Computed values

rev-vdW-DF2 gives Mo(PF3)5* → Mo(PF3)4* + PF3* on the Si-terminated (10-11) surface of hexagonal MoSi2 a Mo-P distance in the transition state (breaking bond) of 3.57 Å, a magnitude of the transition state's imaginary frequency (rigid slab) of 46 cm-1, a net Bader charge on the adsorbate in the transition state of -0.18 e and a zero-point correction to the forward barrier of -0.04 eV.